{"formula": "pristine (0001) facet of hexagonal-phase La2O3", "case": "I atom (in H2ISi; bonded to Si, and to La of the surface) of reacted SiH2I2 (split into H2ISi (on La and O) and I (on La)), adsorbed at an areal density of 0.83/nm²", "xc": "r2SCAN ΔSCF on r2SCAN+rVV10 geometries", "remark": "not checked against measurements; other products may be lower", "initial-state part of the I 3d5/2 shift (relative to I bonded to Si in gaseous SiH2I2) [eV]": -0.49}